Simulation summary

r2SCAN+rVV10 gives In8La5Sr3 (Pm-3m) a largest atomic moment of 0.20 μB, a magnetisation of 0.02 T, a size of the spin polarisation at Fermi level of 23 % and a lead of parallel spins over the best other order of 45.4 meV per magnetic atom.
DFT-r2SCAN predicts that bulk Si + 1 B − 3 Si (q = −2, config. 608013) has an energy from the start of -1.86 eV.